TASK on r2SCAN geometries gives InGaZnO4 (space group R3m) doped with 3.1×10²¹ cm⁻³ Sb on 25% of the In sites (crystal with separate Ga and Zn layers, neutral dopants in a periodic supercell, undoped r2SCAN lattice parameters, without SOC) (remark: not checked against measurements; one dopant per cell can't show mixed charge states) a number of free carriers per dopant in the host's bands of 0.00.